Simulation summary

compound	space group	functional	remark	mixing energy relative to LaPtIn<sub>3</sub> and CePtIn<sub>3</sub> in the I4mm structure [meV/atom]
LaCePt<sub>2</sub>In<sub>6</sub>	Amm2	PBEsol+SOC	doubtful: the cell and its end members may not have kept one structure	0.090